## LiGaAs2O7 in #5, holes
HSE06 + spin-orbit coupling results
Seebeck coefficient at 900 K and a carrier concentration of 1e+18 cm⁻³: 840 uV/K
Seebeck coefficient at 900 K and a carrier concentration of 1e+19 cm⁻³: 641 uV/K
Seebeck coefficient at 900 K and a carrier concentration of 1e+20 cm⁻³: 443 uV/K
Seebeck coefficient at 900 K and a carrier concentration of 1e+21 cm⁻³: 247 uV/K

## GaGeO3 in #162, holes
r²SCAN + spin-orbit coupling results
Seebeck coefficient at 900 K and a carrier concentration of 1e+18 cm⁻³: 756 uV/K
Seebeck coefficient at 900 K and a carrier concentration of 1e+19 cm⁻³: 558 uV/K
Seebeck coefficient at 900 K and a carrier concentration of 1e+20 cm⁻³: 362 uV/K
Seebeck coefficient at 900 K and a carrier concentration of 1e+21 cm⁻³: 177 uV/K

## CsCl-type LiAg, holes
r²SCAN + spin-orbit coupling results
remark: The undoped crystal's own electrons and holes change the coefficient by 10 μV/K or more up to 10²⁰ per cm³ at 300 K, up to 10²¹ at 600 K and up to 10²¹ at 900 K, and the second set's often at heavier doping and lower temperature too. Those values, of which some even have their sign reversed, hang on the overlap, and on giving electrons and holes the same relaxation time. r2SCAN can close a real gap. HSE06 gives these bands no gap
Seebeck coefficient at 900 K and a carrier concentration of 1e+18 cm⁻³: -9 uV/K
Seebeck coefficient at 900 K and a carrier concentration of 1e+19 cm⁻³: -9 uV/K
Seebeck coefficient at 900 K and a carrier concentration of 1e+20 cm⁻³: -9 uV/K
Seebeck coefficient at 900 K and a carrier concentration of 1e+21 cm⁻³: -9 uV/K

## NbO(AsO4) in #85, conduction electrons
HSE06 + spin-orbit coupling results
Seebeck coefficient at 900 K and a carrier concentration of 1e+18 cm⁻³: -662 uV/K
Seebeck coefficient at 900 K and a carrier concentration of 1e+19 cm⁻³: -464 uV/K
Seebeck coefficient at 900 K and a carrier concentration of 1e+20 cm⁻³: -269 uV/K
Seebeck coefficient at 900 K and a carrier concentration of 1e+21 cm⁻³: -93 uV/K

## Rb2LiPO4 in #36, conduction electrons
r²SCAN + spin-orbit coupling results
Seebeck coefficient at 900 K and a carrier concentration of 1e+18 cm⁻³: -538 uV/K
Seebeck coefficient at 900 K and a carrier concentration of 1e+19 cm⁻³: -342 uV/K
Seebeck coefficient at 900 K and a carrier concentration of 1e+20 cm⁻³: -159 uV/K

## Bi4Si3O12 in I-43d, holes
HSE06 + spin-orbit coupling results
Seebeck coefficient at 900 K and a carrier concentration of 1e+18 cm⁻³: 736 uV/K
Seebeck coefficient at 900 K and a carrier concentration of 1e+19 cm⁻³: 538 uV/K
Seebeck coefficient at 900 K and a carrier concentration of 1e+20 cm⁻³: 340 uV/K
Seebeck coefficient at 900 K and a carrier concentration of 1e+21 cm⁻³: 149 uV/K

## Ba2ZnTeO6 in #225, conduction electrons
r²SCAN + spin-orbit coupling results
Seebeck coefficient at 900 K and a carrier concentration of 1e+18 cm⁻³: -455 uV/K
Seebeck coefficient at 900 K and a carrier concentration of 1e+19 cm⁻³: -262 uV/K
Seebeck coefficient at 900 K and a carrier concentration of 1e+20 cm⁻³: -101 uV/K

## PtSnS4 in #10, holes
HSE06 + spin-orbit coupling results
Seebeck coefficient at 900 K and a carrier concentration of 1e+18 cm⁻³: 690 uV/K
Seebeck coefficient at 900 K and a carrier concentration of 1e+19 cm⁻³: 492 uV/K
Seebeck coefficient at 900 K and a carrier concentration of 1e+20 cm⁻³: 297 uV/K
Seebeck coefficient at 900 K and a carrier concentration of 1e+21 cm⁻³: 132 uV/K

## AgMg2InSe4 in #121, conduction electrons
r²SCAN + spin-orbit coupling results
Seebeck coefficient at 900 K and a carrier concentration of 1e+18 cm⁻³: -419 uV/K
Seebeck coefficient at 900 K and a carrier concentration of 1e+19 cm⁻³: -228 uV/K
Seebeck coefficient at 900 K and a carrier concentration of 1e+20 cm⁻³: -84 uV/K

## Ba3Zn3(TeO6)(PO4)2 in #150, holes
HSE06 + spin-orbit coupling results
Seebeck coefficient at 900 K and a carrier concentration of 1e+18 cm⁻³: 799 uV/K
Seebeck coefficient at 900 K and a carrier concentration of 1e+19 cm⁻³: 600 uV/K
Seebeck coefficient at 900 K and a carrier concentration of 1e+20 cm⁻³: 402 uV/K
Seebeck coefficient at 900 K and a carrier concentration of 1e+21 cm⁻³: 203 uV/K

## Y2TiMoO8 in #82, conduction electrons
r²SCAN + spin-orbit coupling results
Seebeck coefficient at 900 K and a carrier concentration of 1e+18 cm⁻³: -796 uV/K
Seebeck coefficient at 900 K and a carrier concentration of 1e+19 cm⁻³: -597 uV/K
Seebeck coefficient at 900 K and a carrier concentration of 1e+20 cm⁻³: -399 uV/K
Seebeck coefficient at 900 K and a carrier concentration of 1e+21 cm⁻³: -200 uV/K

## YAl3N4 in #8, holes
HSE06 + spin-orbit coupling results
Seebeck coefficient at 900 K and a carrier concentration of 1e+18 cm⁻³: 788 uV/K
Seebeck coefficient at 900 K and a carrier concentration of 1e+19 cm⁻³: 590 uV/K
Seebeck coefficient at 900 K and a carrier concentration of 1e+20 cm⁻³: 392 uV/K
Seebeck coefficient at 900 K and a carrier concentration of 1e+21 cm⁻³: 198 uV/K

## InAlTe2 in #140, holes
r²SCAN + spin-orbit coupling results
remark: The undoped crystal's own electrons and holes change the coefficient by 10 μV/K or more up to 10¹⁹ per cm³ at 300 K, up to 10¹⁹ at 600 K and up to 10²⁰ at 900 K, and the second set's often at heavier doping and lower temperature too. Those values hang on the gap, and on giving electrons and holes the same relaxation time. r2SCAN usually makes a gap too narrow. HSE06 gives these bands a gap of 0.18 eV
Seebeck coefficient at 900 K and a carrier concentration of 1e+18 cm⁻³: 17 uV/K
Seebeck coefficient at 900 K and a carrier concentration of 1e+19 cm⁻³: 41 uV/K
Seebeck coefficient at 900 K and a carrier concentration of 1e+20 cm⁻³: 140 uV/K
Seebeck coefficient at 900 K and a carrier concentration of 1e+21 cm⁻³: 50 uV/K

## Tb3WB7 in Cmcm, electrons
HSE06 results
Seebeck coefficient at 900 K and a carrier concentration of 1e+18 cm⁻³: -7 uV/K
Seebeck coefficient at 900 K and a carrier concentration of 1e+19 cm⁻³: -8 uV/K
Seebeck coefficient at 900 K and a carrier concentration of 1e+20 cm⁻³: -12 uV/K
Seebeck coefficient at 900 K and a carrier concentration of 1e+21 cm⁻³: -43 uV/K

## SrCaGeS4 in #11, holes
r²SCAN + spin-orbit coupling results
Seebeck coefficient at 900 K and a carrier concentration of 1e+18 cm⁻³: 695 uV/K
Seebeck coefficient at 900 K and a carrier concentration of 1e+19 cm⁻³: 496 uV/K
Seebeck coefficient at 900 K and a carrier concentration of 1e+20 cm⁻³: 300 uV/K
Seebeck coefficient at 900 K and a carrier concentration of 1e+21 cm⁻³: 111 uV/K

## SrCaZnP2 in Cmc21, electrons
r²SCAN + spin-orbit coupling results
remark: The undoped crystal's own electrons and holes change the coefficient by 10 μV/K or more up to 10¹⁸ per cm³ at 600 K and up to 10¹⁹ at 900 K, and the second set's often at heavier doping and lower temperature too. Those values hang on the gap, and on giving electrons and holes the same relaxation time. r2SCAN usually makes a gap too narrow. HSE06 gives these bands a gap of 0.99 eV
Seebeck coefficient at 900 K and a carrier concentration of 1e+18 cm⁻³: -93 uV/K
Seebeck coefficient at 900 K and a carrier concentration of 1e+19 cm⁻³: -357 uV/K
Seebeck coefficient at 900 K and a carrier concentration of 1e+20 cm⁻³: -209 uV/K
Seebeck coefficient at 900 K and a carrier concentration of 1e+21 cm⁻³: -54 uV/K

## Hg2ZnS3 in #156, conduction electrons
r²SCAN + spin-orbit coupling results
remark: The undoped crystal's own electrons and holes change the coefficient by 10 μV/K or more up to 10¹⁸ per cm³ at 600 K and up to 10¹⁸ at 900 K, and the second set's often at heavier doping and lower temperature too. Those values hang on the gap, and on giving electrons and holes the same relaxation time. r2SCAN usually makes a gap too narrow. HSE06 gives these bands a gap of 0.97 eV
Seebeck coefficient at 900 K and a carrier concentration of 1e+18 cm⁻³: -169 uV/K
Seebeck coefficient at 900 K and a carrier concentration of 1e+19 cm⁻³: -146 uV/K

## Cd4Te3Se in #25, holes
r²SCAN + spin-orbit coupling results
remark: The undoped crystal's own electrons and holes change the coefficient by 10 μV/K or more up to 10¹⁸ per cm³ at 900 K, and the second set's often at heavier doping and lower temperature too. Those values hang on the gap, and on giving electrons and holes the same relaxation time. r2SCAN usually makes a gap too narrow. HSE06 gives these bands a gap of 1.16 eV
Seebeck coefficient at 900 K and a carrier concentration of 1e+18 cm⁻³: 545 uV/K
Seebeck coefficient at 900 K and a carrier concentration of 1e+19 cm⁻³: 432 uV/K
Seebeck coefficient at 900 K and a carrier concentration of 1e+20 cm⁻³: 244 uV/K
Seebeck coefficient at 900 K and a carrier concentration of 1e+21 cm⁻³: 89 uV/K

## monazite-type thorium orthosilicate, holes
r²SCAN + spin-orbit coupling results
Seebeck coefficient at 900 K and a carrier concentration of 1e+18 cm⁻³: 789 uV/K
Seebeck coefficient at 900 K and a carrier concentration of 1e+19 cm⁻³: 591 uV/K
Seebeck coefficient at 900 K and a carrier concentration of 1e+20 cm⁻³: 393 uV/K
Seebeck coefficient at 900 K and a carrier concentration of 1e+21 cm⁻³: 203 uV/K

## AgIn5Te8 in #111, holes
r²SCAN + spin-orbit coupling results
remark: The undoped crystal's own electrons and holes change the coefficient by 10 μV/K or more up to 10¹⁸ per cm³ at 600 K and up to 10¹⁹ at 900 K, and the second set's often at heavier doping and lower temperature too. Those values, of which some even have their sign reversed, hang on the gap, and on giving electrons and holes the same relaxation time. r2SCAN usually makes a gap too narrow. HSE06 gives these bands a gap of 0.90 eV
Seebeck coefficient at 900 K and a carrier concentration of 1e+18 cm⁻³: -128 uV/K
Seebeck coefficient at 900 K and a carrier concentration of 1e+19 cm⁻³: 436 uV/K
Seebeck coefficient at 900 K and a carrier concentration of 1e+20 cm⁻³: 315 uV/K
Seebeck coefficient at 900 K and a carrier concentration of 1e+21 cm⁻³: 130 uV/K

## AuBS2 in #15, holes
r²SCAN + spin-orbit coupling results
Seebeck coefficient at 900 K and a carrier concentration of 1e+18 cm⁻³: 662 uV/K
Seebeck coefficient at 900 K and a carrier concentration of 1e+19 cm⁻³: 465 uV/K
Seebeck coefficient at 900 K and a carrier concentration of 1e+20 cm⁻³: 270 uV/K
Seebeck coefficient at 900 K and a carrier concentration of 1e+21 cm⁻³: 97 uV/K

## BaCa2Bi2 in #164, conduction electrons
r²SCAN + spin-orbit coupling results
remark: The undoped crystal's own electrons and holes change the coefficient by 10 μV/K or more up to 10¹⁸ per cm³ at 900 K, and the second set's often at heavier doping and lower temperature too. Those values hang on the gap, and on giving electrons and holes the same relaxation time. r2SCAN usually makes a gap too narrow. HSE06 gives these bands a gap of 1.18 eV
Seebeck coefficient at 900 K and a carrier concentration of 1e+18 cm⁻³: -637 uV/K
Seebeck coefficient at 900 K and a carrier concentration of 1e+19 cm⁻³: -480 uV/K
Seebeck coefficient at 900 K and a carrier concentration of 1e+20 cm⁻³: -285 uV/K
Seebeck coefficient at 900 K and a carrier concentration of 1e+21 cm⁻³: -104 uV/K

## CaAl2Ge2 in #164, conduction electrons
HSE06 + spin-orbit coupling results
Seebeck coefficient at 900 K and a carrier concentration of 1e+18 cm⁻³: -76 uV/K
Seebeck coefficient at 900 K and a carrier concentration of 1e+19 cm⁻³: -80 uV/K
Seebeck coefficient at 900 K and a carrier concentration of 1e+20 cm⁻³: -112 uV/K
Seebeck coefficient at 900 K and a carrier concentration of 1e+21 cm⁻³: -79 uV/K

## C10H8AgN3O2 in P2/c, electrons
HSE06 + spin-orbit coupling results
Seebeck coefficient at 900 K and a carrier concentration of 1e+18 cm⁻³: -759 uV/K
Seebeck coefficient at 900 K and a carrier concentration of 1e+19 cm⁻³: -561 uV/K
Seebeck coefficient at 900 K and a carrier concentration of 1e+20 cm⁻³: -363 uV/K
Seebeck coefficient at 900 K and a carrier concentration of 1e+21 cm⁻³: -167 uV/K

## Ba2Bi2O5 in #14, holes
r²SCAN + spin-orbit coupling results
Seebeck coefficient at 900 K and a carrier concentration of 1e+18 cm⁻³: 750 uV/K
Seebeck coefficient at 900 K and a carrier concentration of 1e+19 cm⁻³: 552 uV/K
Seebeck coefficient at 900 K and a carrier concentration of 1e+20 cm⁻³: 355 uV/K
Seebeck coefficient at 900 K and a carrier concentration of 1e+21 cm⁻³: 164 uV/K

## Sr2CaV2O8 in #166, conduction electrons
HSE06 + spin-orbit coupling results
Seebeck coefficient at 900 K and a carrier concentration of 1e+18 cm⁻³: -794 uV/K
Seebeck coefficient at 900 K and a carrier concentration of 1e+19 cm⁻³: -596 uV/K
Seebeck coefficient at 900 K and a carrier concentration of 1e+20 cm⁻³: -397 uV/K
Seebeck coefficient at 900 K and a carrier concentration of 1e+21 cm⁻³: -201 uV/K

## KTiPSe5 in #12, conduction electrons
r²SCAN + spin-orbit coupling results
remark: The undoped crystal's own electrons and holes change the coefficient by 10 μV/K or more up to 10¹⁹ per cm³ at 900 K, and the second set's often at heavier doping and lower temperature too. Those values hang on the gap, and on giving electrons and holes the same relaxation time. r2SCAN usually makes a gap too narrow. HSE06 gives these bands a gap of 1.63 eV
Seebeck coefficient at 900 K and a carrier concentration of 1e+18 cm⁻³: -322 uV/K
Seebeck coefficient at 900 K and a carrier concentration of 1e+19 cm⁻³: -491 uV/K
Seebeck coefficient at 900 K and a carrier concentration of 1e+20 cm⁻³: -304 uV/K
Seebeck coefficient at 900 K and a carrier concentration of 1e+21 cm⁻³: -100 uV/K

## LaPdSb in #194, holes
HSE06 + spin-orbit coupling results
Seebeck coefficient at 900 K and a carrier concentration of 1e+18 cm⁻³: -7 uV/K
Seebeck coefficient at 900 K and a carrier concentration of 1e+19 cm⁻³: -6 uV/K
Seebeck coefficient at 900 K and a carrier concentration of 1e+20 cm⁻³: 4 uV/K

## SrCaGe in #62, conduction electrons
r²SCAN + spin-orbit coupling results
remark: The undoped crystal's own electrons and holes change the coefficient by 10 μV/K or more up to 10¹⁸ per cm³ at 900 K, and the second set's often at heavier doping and lower temperature too. Those values hang on the gap, and on giving electrons and holes the same relaxation time. r2SCAN usually makes a gap too narrow. HSE06 gives these bands a gap of 0.86 eV
Seebeck coefficient at 900 K and a carrier concentration of 1e+18 cm⁻³: -354 uV/K
Seebeck coefficient at 900 K and a carrier concentration of 1e+19 cm⁻³: -344 uV/K
Seebeck coefficient at 900 K and a carrier concentration of 1e+20 cm⁻³: -187 uV/K
Seebeck coefficient at 900 K and a carrier concentration of 1e+21 cm⁻³: -107 uV/K

## Ag2CdGeTeSe3 in #8, conduction electrons
HSE06 + spin-orbit coupling results
Seebeck coefficient at 900 K and a carrier concentration of 1e+18 cm⁻³: -321 uV/K
Seebeck coefficient at 900 K and a carrier concentration of 1e+19 cm⁻³: -181 uV/K
Seebeck coefficient at 900 K and a carrier concentration of 1e+20 cm⁻³: -87 uV/K

## Ba4Bi2O in #11, conduction electrons
r²SCAN + spin-orbit coupling results
remark: The undoped crystal's own electrons and holes change the coefficient by 10 μV/K or more up to 10¹⁹ per cm³ at 900 K, and the second set's often at heavier doping and lower temperature too. Those values hang on the gap, and on giving electrons and holes the same relaxation time. r2SCAN usually makes a gap too narrow. HSE06 gives these bands a gap of 0.61 eV
Seebeck coefficient at 900 K and a carrier concentration of 1e+18 cm⁻³: -212 uV/K
Seebeck coefficient at 900 K and a carrier concentration of 1e+19 cm⁻³: -375 uV/K
Seebeck coefficient at 900 K and a carrier concentration of 1e+20 cm⁻³: -215 uV/K
Seebeck coefficient at 900 K and a carrier concentration of 1e+21 cm⁻³: -68 uV/K

## sodium hexathiohypodiphosphate in #12, conduction electrons
r²SCAN + spin-orbit coupling results
Seebeck coefficient at 900 K and a carrier concentration of 1e+18 cm⁻³: -652 uV/K
Seebeck coefficient at 900 K and a carrier concentration of 1e+19 cm⁻³: -454 uV/K
Seebeck coefficient at 900 K and a carrier concentration of 1e+20 cm⁻³: -264 uV/K
Seebeck coefficient at 900 K and a carrier concentration of 1e+21 cm⁻³: -102 uV/K